First-principles data

The band of the rock of CH3 bonded to Si (mixed with the antisymmetric Si-C stretch of CH3 bonded to Si; the 2nd highest in wavenumber of 3 such; 2 modes per cell) at the reacting site before the step O-SiMe3* + HfCl4 → O-HfCl3* + SiMe3Cl (earlier: SiMe3(NMe2) binds at O-H and loses NMe2 as HNMe2) on hydroxylated α-cristobalite SiO2(101) (single silanols, 4.9 OH/nm²) (1.6 nm² cell) was studied in rev-vdW-DF2 (remark: such values missed their lab check in r2SCAN+rVV10), where its mean harmonic wavenumber weighted by IR intensity equals 748 cm-1. Within rev-vdW-DF2, the band of the N-C stretch of CH3 bonded to N (mixed with the C-C stretch of CH3 bonded to C; rock of CH3 bonded to C; one mode per cell) at the reacting site after the step Ge-H* + Hf(NEtMe)4 → Ge-NEtMe* + HfH(NEtMe)3 on H-terminated Ge(100)-(2×1) (one H per dimer atom) (1.3 nm² cell) (remark: the product may have lower forms) is found to have a harmonic vibrational wavenumber ν̃ of 974 cm-1. Within r²SCAN, the H–H complex (H_i–H_i) in boron nitride (space group F-43m, No. 216) (charge 0, C3v symmetry, local vibrational mode: the 2nd highest of 3, mainly a stretch of B-H) is found to have an ω_harm of 3271 cm-1, a harmonic wavenumber with deuterium substituted for both of the defect's hydrogen atoms of 2396 cm-1 and a harmonic frequency with ¹⁰B replacing one ¹¹B atom 1.09 Å from the defect's H of 3282 cm-1. The band of the O-H stretch of OH bonded to Hf (one mode per cell) at the reacting site before the step O-H* + AlMe3 → O-AlMe2* + CH4 on OH-covered monoclinic HfO2(-111) (2.3 terminal OH nm⁻², 2.3 bridging OH nm⁻²) (1.3 nm² cell) was studied in GGA-PBEsol (remark: such values missed their lab check in r2SCAN+rVV10), where its harmonic vibrational wavenumber ν̃ equals 3704 cm-1. The Li–H complex (Li_Be–H_i) in bromellite (beryllium oxide) (charge 0, Cs symmetry, local vibrational mode: the only one, mainly a stretch of O-H) was studied in RPBE at r2SCAN's lattice (remark: rough, as the stretch pulls hard on its neighbours), where its ω_harm equals 3518 cm-1. Within r2SCAN+rVV10, a loss peak (mostly the S-H stretch of hydrogen-bonded SH2 bonded to Zn) in the infrared difference spectrum (after less before, reacting groups only, field normal to the surface, 20 cm-1 line width) of the step S-H* + SiMe3(NMe2) → S-SiMe3* + HNMe2 on ZnS(110) (B3 structure) with a partially dissociated H2S layer (1:1 with surface Zn, one-third present as SH + H) (1.2 nm² cell) (remark: the product may have lower forms) is found to have a harmonic vibrational wavenumber ν̃ of 2242 cm-1. The band of the symmetric N-H stretch of NH2 bonded to Si (2 modes per cell) at the reacting site before the step N-H* + Hf(NEtMe)4 → N-Hf(NEtMe)3* + HNEtMe on fully passivated Si(100)-2×1 with one NH2 on each dimer atom along one side of the row and one H on each along the other (1.2 nm² cell) was studied in rev-vdW-DF2, where its mean harmonic wavenumber weighted by IR intensity equals 3368 cm-1. The B–H complex (B_C–H_i) in zinc-blende silicon carbide (3C polytype, charge 0, C2v symmetry, local vibrational mode: the highest of 3, mainly a stretch of B-H) was studied in PBEsol at r2SCAN's lattice, where its ω_harm equals 2461 cm-1. Within rev-vdW-DF2, the band of the B-F stretch of F bonded to B and Mo (one mode per cell) at the reacting site before the step F* + BF2* → BF3 (earlier: BF3 dissociates at its bond to F) on bare Mo(110) (1.1 nm² cell) (remark: such values missed their lab check in r2SCAN+rVV10) is found to have a harmonic vibrational wavenumber ν̃ of 936 cm-1. The band of the O-H stretch of OH bonded to Al (4 modes per cell) at the reacting site before the step O-H* + HfCl4 → O-HfCl3* + HCl on hydroxylated (1-102) surface of α-Al2O3 at OH coverages of 4.1 nm⁻² (terminal) and 4.1 nm⁻² (bridging) (1.2 nm² cell) was studied in r2SCAN+rVV10 (remark: such values missed their lab check in r2SCAN+rVV10), where its mean harmonic wavenumber weighted by IR intensity equals 3855 cm-1, its fundamental frequency in the Morse oscillator model equals 3670 cm-1 and its harmonic wavenumber with deuterium substituted for hydrogen equals 2807 cm-1. Within rev-vdW-DF2, the band of the W-F stretch of F bonded to Mo and W (mixed with the antisymmetric Mo-F stretch of F bonded to Mo and W; 3 modes per cell) at the reacting site after the step MoF6 → MoF5* + F* on uncovered (110) face of tungsten (1.1 nm² cell) (remark: such values missed their lab check in r2SCAN+rVV10; the product may have lower forms) is found to have a mean harmonic wavenumber weighted by IR intensity of 308 cm-1. Within r²SCAN, the O–vacancy complex (O_Se–Va_Se) in 2H-tungsten diselenide (2H polytype, at the measured lattice, charge -1, Cs but nearly C3v symmetry, local vibrational mode: the highest of 3) is found to have an ω_harm of 565 cm-1 and a harmonic wavenumber after ¹⁶O → ¹⁸O isotopic substitution of the defect's oxygen of 535 cm-1. The band of the umbrella of CH3 bonded to three Ru (3 modes per cell) at the reacting site after the step AlMe2* → AlMe* + Me* (earlier: AlMe3 monomer dissociates at its bond to Me) on uncovered (0001) face of ruthenium (1.0 nm² cell) was studied in r2SCAN+rVV10 (remark: such values missed their lab check in r2SCAN+rVV10; one Me had left the Al atom beforehand, which the equation doesn't show; the product may have lower forms), where its mean harmonic wavenumber weighted by IR intensity equals 1178 cm-1 and its harmonic wavenumber with deuterium substituted for hydrogen equals 885 cm-1. Within rev-vdW-DF2, the band of the antisymmetric deformation of CH3 bonded to Si (6 modes per cell) at the reacting site after the step O-H* + SiMe3(NMe2) → O-SiMe3* + HNMe2 on AlN(10-10), with one OH on each top Al and one H on each top N (0.9 nm² cell) (remark: the product may have lower forms) is found to have a mean harmonic wavenumber weighted by IR intensity of 1420 cm-1. The B–N complex (B_Ga–N_i) in alpha-gallium nitride (charge +2, Cs symmetry, local vibrational mode: the highest of 11, shared by the defect's B and N) was studied in HSE06 at r2SCAN's lattice, where its ω_harm equals 1375 cm-1. The band of the bend of OH bonded to two La (mixed with the bend of OH bonded to three La; one mode per cell) at the reacting site after the step O-H* + HfCl4 → O-HfCl3* + HCl on hydroxylated h-La2O3(0001) (10.0 OH nm⁻²) (1.2 nm² cell) was studied in GGA-PBEsol (remark: such values missed their lab check in r2SCAN+rVV10; one of several forms of this termination; the product may have lower forms; less sure, as it couples to atoms that were held), where its harmonic vibrational wavenumber ν̃ equals 521 cm-1. Within rev-vdW-DF2, the band of the symmetric Mo-Cl stretch of Cl bonded to Mo and Rh (mixed with the Rh-Cl stretch of Cl bonded to Mo and Rh; one mode per cell) at the reacting site after the step MoCl5 → MoCl4* + Cl* on uncovered (111) face of rhodium (1.0 nm² cell) (remark: such values missed their lab check in r2SCAN+rVV10; the product may have lower forms) is found to have a harmonic vibrational wavenumber ν̃ of 311 cm-1. The band of the bend of OH bonded to two Zr (the lower in wavenumber of 2 such; one mode per cell) at the reacting site before the step O-HfCl3* + H2O → O-HfCl2(OH)* + HCl (earlier: HfCl4 binds at O-H and loses Cl as HCl) on hydroxylated monoclinic ZrO2(-111), with 4.5 bridging OH per nm² (1.3 nm² cell) was studied in GGA-PBEsol (remark: such values missed their lab check in r2SCAN+rVV10), where its harmonic vibrational wavenumber ν̃ equals 744 cm-1. The band of the Si-O stretch of OH bonded to Si (mixed with the antisymmetric Si-N stretch of NH bonded to two Si; the lower in wavenumber of 2 such; 6 modes per cell) on β-Si3N4(0001) with 6.0 OH/nm² and 6.0 NH/nm² (1.5 nm² cell) was studied in rev-vdW-DF2 (remark: such values missed their lab check in r2SCAN+rVV10), where its mean harmonic wavenumber weighted by IR intensity equals 853 cm-1. The band of the O-H stretch of OH bonded to Ga and W (one mode per cell) at the reacting site after the step O-WF5* + H2O → O-WF4(OH)* + HF (earlier: WF6 binds at O-H and loses F as HF) on amorphous InGaZnO4 with 6.9 OH/nm² (1.2 nm² cell) was studied in rev-vdW-DF2 (remark: such values missed their lab check in r2SCAN+rVV10; one small patch, and a learned potential made the glass; the product may have lower forms), where its harmonic vibrational wavenumber ν̃ equals 3666 cm-1. Within HSE06 at r2SCAN's lattice, the Cu–N complex (Cu_Zn–N_O) in wurtzite zinc oxide (charge -1, C3v symmetry, local vibrational mode: the highest of 2, 2-fold degenerate) (remark: its lab check passed, but had no case like this; may lie within the host's longitudinal optical band) is found to have an ω_harm of 632 cm-1.